Calculations on Ga2 Se5 (P21212, no. 18) with r²SCANh (remark: without LO-TO splitting) yield a highest zone-center phonon of 294 cm-1.